DFT results

Rh4Mn3LaO12 (R-3)
functional: hybrid DFT (HSE06)
formation energy: -1.66 eV/atom

Ca7Pt24GeO48 (Cmmm)
functional: DFT (PBEsol)
shear modulus: 61 GPa
Young's modulus: 167 GPa

Zr2HfN (Cmc21), single cobalt impurity atom
functional: DFT (r2SCAN)
heat of solution of Co: 1.20 eV
heat of solution of Co at saturation: 2.02 eV
change of volume by one atom of Co: 9.5 Å³

Co3Nb2Si Laves phase, compare: elements
functional: DFT (PBEsol)
volume in PBEsol: 12.42 Å³ per atom
formation energy in PBEsol: -0.528 eV per atom
largest moment on an atom in PBEsol: 0.00 μB